First-principles data

| Crystal | Space group | System | Functional | Remark | Result |
|---|---|---|---|---|---|
| SnSiO4 | C2221 | P substituting for O (site 1 of 2), 12.5% P | PBEsol+D3(BJ) | - | net μ_spin per cell 1 μB; largest on-site spin moment 0.311 μB |
| orthorhombic NiCu2(010) | Immm | 8.8 Å thick | WC | - | E_surf 2.46 J/m2 |
| rhombohedral In2SeS | R3m | - | PET-MAD-S 1.6+D3(BJ) (machine-learned potential) | - | shear modulus (VRH average) 16.34 GPa; Young's modulus (Voigt–Reuss–Hill average) 41.72 GPa; elastic modulus C11 75.69 GPa; elastic modulus C12 26.97 GPa; elastic modulus C13 13.52 GPa; elastic modulus C33 40.07 GPa |
| GaBSb2 | R3m | neutral Sb-on-B antisite, 28-atom cell | PBEsol | - | average outward displacement of the defect's nearest neighbors 0.496 Å; largest displacement of a host atom 0.581 Å |
| trigonal Sn3SeTe2(10-10) | P-3m1 | 15.1 Å thick | HSE06 | - | electron affinity (EA) 4.06 eV |
| triclinic InGa2Al3As4P2 | P1 | - | r²SCAN | doubtful | m_e* 0.12 m₀ |
| monoclinic Ga7PAs4Sb2 | Cm | neutral Sb_As center (site 2 of 4), 42-atom supercell | r²SCAN | - | average outward displacement of the defect's nearest neighbors 0.133 Å; largest displacement of a host atom 0.170 Å |
| W2GeSi3 | Cmmm | (010) surface, 7.9 Å film | r2SCAN+SOC | - | workfunction 4.53 eV |
| orthorhombic Ca3Au(100) | Pnma | 7.8 Å thick | LDA | doubtful: it includes the strain energy of another functional's geometry | E_surf 0.63 J/m2 |
| tetragonal Ga2AlAs3 | I-4m2 | Ni_Ga center, 1/10 substitution | PBE | doubtful: the moment doesn't fit the electron count, so bands are partly filled on this k-mesh | net μ_spin per cell 2.755 μB; largest on-site spin moment 1.031 μB |
| monoclinic InGa5As6(010) | Cm | 12.4 Å thick | LDA | doubtful: it includes the strain energy of another functional's geometry | E_surf 0.76 J/m2 |
| LaYTa2O8 | P2 | Zr substituting for Ta (site 1 of 2), 1 in 4 | PBE | - | lattice parameter a 5.262 Å; unit-cell edge length b 5.660 Å; c lattice constant 5.451 Å; ⟨d_NN⟩ (dopant site, 6-fold coordination) 2.131 Å; per-atom volume change ΔV/V_0 0.702 % |
| orthorhombic CrTiHfN3(010) | Imm2 | 4.3 Å thick | optB88-vdW | doubtful: it includes the strain energy of another functional's geometry | E_surf 1.51 J/m2 |
| BiTeCl | P63mc | sheet, 1 layer | PBE+D3 | doubtful | E_vac − E_VBM 5.93 eV |
| W3MoSe4Te4 | P3m1 | P substituting for Se (site 3 of 4), 1 in 12 | LDA | doubtful: it includes the strain energy of another functional's geometry | substitution energy E_sub 0.84 eV |
| trigonal GeSi2C3 | P3m1 | - | PBE | - | lattice parameter a 3.150 Å; c lattice constant 7.720 Å |